First-principles data

With r2SCAN+rVV10, we obtain for Pb4SBr6 [Imm2, #44] a volume of 30.5 Å³/atom. Calculations on PtSc6Cl10 [P-1] with r2SCAN+rVV10 with independent particles and HSE06's gap, at long wavelengths yield a long-wave birefringence by independent particles of 0.407 and a long-wave refractive index by independent particles of 2.66. With r2SCAN meta-GGA, we obtain for TlKSe [P4/nmm, #129] a volume of 33.2 Å³/atom. With Boltzmann equation in r2SCAN, we obtain for La2OC2N4 [C2/c, #15] (temperature: 300) a mean lattice thermal conductivity in r2SCAN at 300 K of 3.33 W/(m K), a lattice thermal conductivity in its worst direction at 300 K by the Boltzmann equation in r2SCAN of 3.07 W/(m K), a ratio of the best direction's lattice thermal conductivity to the worst's at 300 K by the Boltzmann equation in r2SCAN of 1.18, a mean width of the phonons, as a share of their frequency, at 300 K by the Boltzmann equation in r2SCAN of 2.6 % and a share of the lattice thermal conductivity that is tunnelling between modes at 300 K by the Boltzmann equation in r2SCAN of 9 %.